- rhombohedral Mn3CrMo2 in R-3m, no. 166: MACE-MPA-0 (machine-learned potential) K_0 207 GPa
- YPtPdIn in F-43m: PET-OMat-S (machine-learned potential) K_0 113 GPa